With r2SCAN meta-GGA, we obtain for FeB-type lanthanum monosilicide (210) (outermost layer Si, subsurface La) a mean in-plane tensile surface stress of 1.1 N/m.